First-principles data

compound & space group & method & result \\
\hline
Pd2PtCu5 & I4/mmm, No. 139 & r2SCAN meta-GGA & ratio of absorption cross-section to particle volume for a small sphere suspended in water at wavelengths of 400 to 700 nm 19 μm²/μm³; ratio of absorption cross-section to particle volume for a small sphere suspended in water at wavelengths of 700 to 1350 nm 4.1 μm²/μm³ \\
Tl3AcNp2Te6 & C2/m, No. 12 & r²SCAN+rVV10 & effective hole mass 13° away from the [10−1] direction 0.19 m_0; effective hole mass 10° away from the [101] direction 0.96 m_0; hole eff. mass (b direction) 1.2 m_0 \\